Simulation summary

Zn₂TeS in R3m / r2SCAN / crystallographic density D_x: 5.03 g cm⁻³ / E_hull (compound itself excluded from the hull): 84 meV/atom / cohesive energy E_c: 2.72 eV atom⁻¹
Ba₅Pb₃ in P6₃/mcm / r2SCAN+rVV10 / crystallographic density D_x: 6.02 g cm⁻³ / cohesive energy E_c: 3.22 eV atom⁻¹ / N(E_F): 0.95 per eV per atom
In₂GeI₈ in C2/m / r2SCAN+rVV10 / crystallographic density D_x: 4.79 g cm⁻³ / E_hull (compound itself excluded from the hull): 30 meV/atom / cohesive energy E_c: 2.41 eV atom⁻¹
KInGe4Se9S in C2 / r2SCAN+rVV10 / crystallographic density D_x: 3.48 g cm⁻³ / E_hull (compound itself excluded from the hull): 40 meV/atom / cohesive energy E_c: 3.41 eV atom⁻¹
brannerite-type zinc metavanadate / r2SCAN / crystallographic density D_x: 4.36 g cm⁻³ / E_hull (compound itself excluded from the hull): 5 meV/atom / cohesive energy E_c: 5.43 eV atom⁻¹ [observed: ZnV2O6 (C2): density 4350 kg/m³]
CsTlZnB₂O₅ in P1 / r2SCAN / crystallographic density D_x: 4.91 g cm⁻³ / E_hull (compound itself excluded from the hull): 35 meV/atom / cohesive energy E_c: 5.15 eV atom⁻¹
TaSe5 in Cmcm / r2SCAN+rVV10 / crystallographic density D_x: 6.42 g cm⁻³ / E_hull (compound itself excluded from the hull): 74 meV/atom / cohesive energy E_c: 4.08 eV atom⁻¹ / N(E_F): 0.24 per eV per atom
Mn₃Pd₂ in Cmcm / r2SCAN+rVV10 / crystallographic density D_x: 8.59 g cm⁻³ / E_hull (compound itself excluded from the hull): 43 meV/atom / cohesive energy E_c: 4.25 eV atom⁻¹ / N(E_F): 0.38 per eV per atom
Cs₃TaO₄ in P2₁3 / r2SCAN+rVV10 / crystallographic density D_x: 5.50 g cm⁻³ / E_hull (compound itself excluded from the hull): 11 meV/atom / cohesive energy E_c: 5.23 eV atom⁻¹
C15 ZrFe₂ / r2SCAN / crystallographic density D_x: 7.54 g cm⁻³ / E_hull (compound itself excluded from the hull): -82 meV/atom / cohesive energy E_c: 5.20 eV atom⁻¹ / N(E_F): 0.60 per eV per atom [observed: density 7614 kg/m³, or 7.614 g/cm³ (C15 Laves, polycrystal, X-ray density)]
Y₄GaTe₃ in P6₃/mmc / r2SCAN / crystallographic density D_x: 5.81 g cm⁻³ / E_hull (compound itself excluded from the hull): 86 meV/atom / cohesive energy E_c: 4.60 eV atom⁻¹ / N(E_F): 0.49 per eV per atom
K₈Ag₈Mg₈HfSn₇O₃₂ in P1 / r2SCAN+rVV10 / crystallographic density D_x: 5.66 g cm⁻³ / E_hull (compound itself excluded from the hull): 13 meV/atom / cohesive energy E_c: 4.60 eV atom⁻¹
NiPtSn₂ in P3̄m1 / r2SCAN / crystallographic density D_x: 10.95 g cm⁻³ / E_hull (compound itself excluded from the hull): -24 meV/atom / cohesive energy E_c: 4.65 eV atom⁻¹ / N(E_F): 0.41 per eV per atom
Tl3VO4 in P63 / r2SCAN+rVV10 / crystallographic density D_x: 7.74 g cm⁻³ / E_hull (compound itself excluded from the hull): -33 meV/atom / cohesive energy E_c: 4.60 eV atom⁻¹
LiY₆Mg₂₂ in Fm3̄m / r2SCAN / crystallographic density D_x: 2.51 g cm⁻³ / E_hull (compound itself excluded from the hull): 2 meV/atom / cohesive energy E_c: 2.29 eV atom⁻¹ / N(E_F): 0.58 per eV per atom
Ta₃Hg₂C₂ in R3̄m / r2SCAN / crystallographic density D_x: 15.21 g cm⁻³ / E_hull (compound itself excluded from the hull): 153 meV/atom / cohesive energy E_c: 6.07 eV atom⁻¹ / N(E_F): 0.49 per eV per atom
anti-Th3P4-type Gd₄Sb₃ / r2SCAN+rVV10 / crystallographic density D_x: 8.30 g cm⁻³ / E_hull (compound itself excluded from the hull): -31 meV/atom / cohesive energy E_c: 4.90 eV atom⁻¹ / N(E_F): 0.15 per eV per atom
BeAl₂ThN₄ in I4̄2m / r2SCAN / crystallographic density D_x: 6.16 g cm⁻³ / E_hull (compound itself excluded from the hull): 366 meV/atom / cohesive energy E_c: 5.75 eV atom⁻¹
Li₃InGa₂O₆ in C2/m / r2SCAN+rVV10 / crystallographic density D_x: 5.45 g cm⁻³ / E_hull (compound itself excluded from the hull): 39 meV/atom / cohesive energy E_c: 4.68 eV atom⁻¹
Ba₅Nb₂O₉(O₂) in C2/c / r2SCAN / crystallographic density D_x: 5.97 g cm⁻³ / cohesive energy E_c: 5.99 eV atom⁻¹
MnHPO₃·H₂O in Cc / r2SCAN+U+rVV10 / crystallographic density D_x: 2.76 g cm⁻³ / E_hull (compound itself excluded from the hull): 25 meV/atom
Ca2ZnAl in Pmc21 / r2SCAN / crystallographic density D_x: 2.60 g cm⁻³ / E_hull (compound itself excluded from the hull): 46 meV/atom / cohesive energy E_c: 2.55 eV atom⁻¹ / N(E_F): 0.67 per eV per atom
FePtB in Cmcm, without spin polarization / r2SCAN / crystallographic density D_x: 14.01 g cm⁻³ / cohesive energy E_c: 5.57 eV atom⁻¹ / N(E_F): 0.615 per eV per atom
Sc₃O in R3̄m / r2SCAN / crystallographic density D_x: 3.31 g cm⁻³ / cohesive energy E_c: 5.25 eV atom⁻¹ / N(E_F): 0.479 per eV per atom